Calculated properties

NiSi (No. 62), pair of substitutional Ge on the Si site and off-centre substitutional O on the Ni site, MnP-type structure, 96-site supercell by r2SCAN meta-GGA (remark: not checked against measurements; may include binding to the vacancy beside O) => binding energy Eb in the most energetically favorable arrangement identified (positive values indicate attraction) 0.277 eV
Cu (No. 225), Rh-F complex formed by replacing two Cu atoms with one Rh and one F, 108-site cell, d = 4.02 Å (sites 3.57 Å apart), no host neighbours in common by RPBE on rescaled r²SCAN geometries (remark: the same calculation in r2SCAN missed its lab check on indium's pairs in Cu and Ag) => Eb (positive if bound) 0.006 eV
Ru (No. 194), substitutional-interstitial Mn-C pair (Mn on the Ru site), 96-site cell, d_pair = 3.34 Å, 3 host neighbors in common, CN(C–Ru) = 6 by PBEsol on rescaled r²SCAN geometries (remark: not checked against measurements; the functionals find different magnetic states) => Eb (positive if bound) 0.065 eV